First-principles data

formula & system & method & result \\
\hline
the first transition state in the aqueous cleavage of the Ge-O bond of Ge(OH)2F-OGe(OH)3 (a cluster model of GeO2) by OH⁻ & 3 further explicit waters, etchant at 1 mol/L, associative path; at this point: Ge-O forms and H transfer & B3LYP-D4/C-PCM & Ge-O distance (bond to the leaving group) 1.760 Å; magnitude of the imaginary frequency 99 cm-1; Ge-O distance (forming bond) 2.408 Å; angle between the forming bond and the bond to the leaving group 85 degrees \\
first intermediate in the aqueous cleavage of the Ge-O bond of Ge(OH)3-OH by H2O2 (keeping its O-O bond) & 3 further explicit waters, etchant at 1 mol/L, associative path; at this point: adduct & B3LYP-D4/C-PCM & Ge-O distance (bond to the leaving group) 1.889 Å \\
first transition state in the aqueous cleavage of the Ge-O bond of GeH2(GeH3)-OH (a cluster model of germanium) by H3PO4 & 3 further explicit waters, etchant at 1 mol/L, associative path; at this point: Ge-O forms and H transfer & B3LYP-D4/C-PCM & Ge-O distance (bond to the leaving group) 1.955 Å; magnitude of the imaginary frequency 274 cm-1; Ge-O distance (forming bond) 2.458 Å; angle between the forming bond and the bond to the leaving group 172 degrees \\
second transition state for Ge–O bond cleavage in the GeO$_2$ cluster model Ge(OH)$_3$-OGe(OH)$_3$ by HF and H$_3$O⁺ in aqueous solution & 3 further explicit waters, etchant at 1 mol/L, its parts already together, associative path; at this point: H transfer & B3LYP-D4/C-PCM & Ge-O distance (bond to the leaving group) 1.932 Å; magnitude of the imaginary frequency 348 cm-1 \\
intermediate in the aqueous cleavage of the Ge-O bond of GeH(GeH3)2-OH (a cluster model of germanium) by HCl & 3 further explicit waters, etchant at 1 mol/L, its parts already together, associative path; at this point: adduct & B3LYP-D4/C-PCM & Ge-O distance (bond to the leaving group) 2.496 Å; Ge-Cl distance (new bond) 2.393 Å; angle between the new bond and the bond to the leaving group 178 degrees \\
second transition structure along the aqueous reaction pathway for F⁻-mediated Ge–O scission in GeO$_2$ modeled as a Ge(OH)$_2$F-OGe(OH)$_3$ cluster & 3 further explicit waters, etchant at 1 mol/L, associative path; at this point: Ge-O forms & B3LYP-D4/C-PCM & Ge-O distance (bond to the leaving group) 1.837 Å; magnitude of the imaginary frequency 76 cm-1; Ge-O distance (forming bond) 3.034 Å; angle between the forming bond and the bond to the leaving group 87 degrees \\
the second transition state in the aqueous cleavage of the Ge-O bond of GeCl2(OH)-OGeH3 (a cluster model of GeO2) by HCl & 3 further explicit waters, etchant at 1 mol/L, its parts already together, associative path; at this point: H transfer & B3LYP-D4/C-PCM & Ge-O distance (bond to the leaving group) 1.904 Å; magnitude of the imaginary frequency 578 cm-1 \\
third transition state in the aqueous cleavage of the Ge-O bond of Ge(OH)3-OGe(OH)3 (a cluster model of GeO2) by HF with H3O⁺ & 3 further explicit waters, etchant at 1 mol/L, its parts already together, associative path; at this point: Ge-O breaks & B3LYP-D4/C-PCM & Ge-O distance (bond to the leaving group) 2.706 Å; magnitude of the imaginary frequency 36 cm-1 \\
TS1 (Ge(OH)$_3$-OGeH$_3$ + HCl, Ge–O cleavage, GeO$_2$ cluster model, aq.) & 3 further explicit waters, etchant at 1 mol/L, its parts already together, associative path; at this point: Ge-Cl forms and H transfer & B3LYP-D4/C-PCM & Ge-O distance (bond to the leaving group) 1.869 Å; magnitude of the imaginary frequency 540 cm-1; Ge-Cl distance (forming bond) 2.459 Å; angle between the forming bond and the bond to the leaving group 180 degrees \\
first transition state in the aqueous cleavage of the Ge-O bond of GeH3-OH by H2O2 (keeping its O-O bond) & 3 further explicit waters, etchant at 1 mol/L, associative path; at this point: Ge-O forms and 4 H transfers & B3LYP-D4/C-PCM & Ge-O distance (bond to the leaving group) 1.995 Å; magnitude of the imaginary frequency 287 cm-1; Ge-O distance (forming bond) 2.096 Å; angle between the forming bond and the bond to the leaving group 170 degrees \\
first transition state in the aqueous cleavage of the Ge-O bond of Ge(OH)3-OH by H3PO4 & 3 further explicit waters, etchant at 1 mol/L, associative path; at this point: Ge-O forms and H transfer & B3LYP-D4/C-PCM & Ge-O distance (bond to the leaving group) 1.789 Å; magnitude of the imaginary frequency 749 cm-1; Ge-O distance (forming bond) 2.058 Å; angle between the forming bond and the bond to the leaving group 85 degrees \\
TS2 for Ge–O bond cleavage in Ge(OH)F$_2$-OGe(OH)$_3$ (GeO$_2$ cluster model) by aqueous OH⁻ & 3 further explicit waters, etchant at 1 mol/L, associative path; at this point: H transfer & B3LYP-D4/C-PCM & Ge-O distance (bond to the leaving group) 1.787 Å; magnitude of the imaginary frequency 728 cm-1 \\
second intermediate (Int2) for OH⁻ attack on GeCl$_3$-OGeH$_3$ (a cluster representing GeO$_2$) leading to Ge–O bond rupture in water & 3 further explicit waters, etchant at 1 mol/L, associative path; at this point: adduct & B3LYP-D4/C-PCM & Ge-O distance (bond to the leaving group) 1.832 Å \\
intermediate in the aqueous cleavage of the Ge-O bond of GeH2(SiH3)-OH (a cluster model of SiGe) by OH⁻ & 3 further explicit waters, etchant at 1 mol/L, associative path; at this point: adduct & B3LYP-D4/C-PCM & Ge-O distance (bond to the leaving group) 2.062 Å \\
second transition state in the aqueous cleavage of the Ge-O bond of Ge(OH)3-OSiH3 (a cluster model of SiGe's oxide) by H2O2 (keeping its O-O bond) & 3 further explicit waters, etchant at 1 mol/L, associative path; at this point: Ge-O breaks and H transfer & B3LYP-D4/C-PCM & Ge-O distance (bond to the leaving group) 2.084 Å; magnitude of the imaginary frequency 437 cm-1 \\
second transition state in the aqueous cleavage of the Ge-O bond of GeF3-OSiH3 (a cluster model of SiGe's oxide) by F⁻ & 3 further explicit waters, etchant at 1 mol/L, associative path; at this point: Ge-F forms and 3 H transfers & B3LYP-D4/C-PCM & Ge-O distance (bond to the leaving group) 1.794 Å; magnitude of the imaginary frequency 49 cm-1; Ge-F distance (forming bond) 2.647 Å; angle between the forming bond and the bond to the leaving group 175 degrees \\